Simulation summary

According to TPSS, hcp Pd (P63/mmc) has a density of states within about 0.2 eV of the Fermi energy of 2.291 states/eV per atom and an average band velocity magnitude at E_F of 2.496 10⁵ m/s.

At the PBE+D3(BJ) level, white tin (tin) (-2.4% uniaxial deformation along [110], cell otherwise fixed) shows a density of states within about 0.2 eV of the Fermi energy of 0.455 states/eV per atom, an average band velocity magnitude at E_F of 13.01 10⁵ m/s, an E_strain of 5.257 meV/atom and a uniaxial tensile stress (negative in compression) of -2.466 GPa.

At the LDA level, TiGe (P63/mmc, No. 194) (relaxed from the NiAs structure type) (remark: doubtful) shows a density of states within about 0.2 eV of the Fermi energy of 0.472 states/eV per atom.

At the r2SCAN level, Co2CuPtAl4 (P1, No. 1) (uniaxial [001] strain of +1.6%) shows a density of states within about 0.2 eV of the Fermi energy of 0.643 states/eV per atom, an E_strain of 1.967 meV/atom and a uniaxial tensile stress (negative in compression) of 3.121 GPa.

According to SCAN, Ir6GeSi2 (P-62m, No. 189) has a density of states within about 0.2 eV of the Fermi energy of 0.886 states/eV per atom.

At the r2SCAN+rVV10 level, RuCoNiSi6 (P3m1, No. 156) (+0.75% (0001) biaxial strain) shows a density of states within about 0.2 eV of the Fermi energy of 0.294 states/eV per atom.

According to LAK, ordered NbSe1.5Te0.5 (P3m1, No. 156) (pressure: 4 GPa) has a density of states within about 0.2 eV of the Fermi energy of 0.895 states/eV per atom.

At the PBE+D3(BJ) level, TiSSe (P3m1, No. 156) shows a density of states within about 0.2 eV of the Fermi energy of 0.253 states/eV per atom, an average band velocity magnitude at E_F of 3.676 10⁵ m/s, a G_VRH of 31.06 GPa, an aggregate Young's modulus Y (VRH) of 74.86 GPa, a stiffness matrix element C11 of 125.4 GPa and a stiffness matrix element C12 of 26.44 GPa.

At the LDA level, Sr2CuO4 (I4/mmm, No. 139) (uniaxial [001] strain of +3%) (remark: doubtful) shows a density of states within about 0.2 eV of the Fermi energy of 0.451 states/eV per atom.

At the PBEsol level, a free-standing 2D crystal of TiVHfS6 shows a density of states within about 0.2 eV of the Fermi energy of 0.477 states/eV per atom, a spin polarisation of the electronic states near the Fermi level of 52.54 % and a highest spin magnetic moment among all atomic sites of 0.642 μB.

At the LDA level, Au6CTe (P-6m2, No. 187) shows a density of states within about 0.2 eV of the Fermi energy of 0.338 states/eV per atom.

According to PBE, PtCoB2 (I-4m2, No. 119) (+1.5% (001) biaxial strain) has a density of states within about 0.2 eV of the Fermi energy of 0.268 states/eV per atom, an E_strain of 3.335 meV/atom and an average in-plane stress (tensile positive) of 4.105 GPa.

At the LDA level, a sheet of GaSb (on the lattice of AlSb) (remark: doubtful) shows a density of states within about 0.2 eV of the Fermi energy of 0.392 states/eV per atom.

At the PBE level, HfMo2WN2 (P4mm, No. 99) shows a density of states within about 0.2 eV of the Fermi energy of 0.375 states/eV per atom.

According to WC, nickel monoaluminide (P213, No. 198) has a density of states within about 0.2 eV of the Fermi energy of 0.289 states/eV per atom.

At the r2SCAN level, LaRu3Si2 (P6/mmm, No. 191) shows a density of states within about 0.2 eV of the Fermi energy of 0.842 states/eV per atom.